{"formula": "intermetallic La3Pt2In3", "sg": "P-62m, No. 189", "case": "Pt(La)⁰ center, 24-atom simulation cell, with respect to the elemental phases", "xc": "rMS-RPBEl", "remark": "doubtful: it includes the strain energy of another functional's geometry", "ΔE_f [eV]": 2.35}